First-principles data

Formula & Space group & Case & Method & Unit-cell parameter c [Å] & Crystal density [g/cm3] & ⟨dNN⟩ [Å] & Shortest center-to-vertex distance in the Ru coordination polyhedron [Å] & Largest Ru–ligand distance in the first coordination shell [Å] & Strain component in the direction normal to (10-10) [%] \\
\hline
NbRuSi & P-6m2 & (10-10) biaxial strain, ε = +3% & r²SCAN & 3.000 & 8.029 & 2.520 & 2.390 & 2.449 & -2.317 \\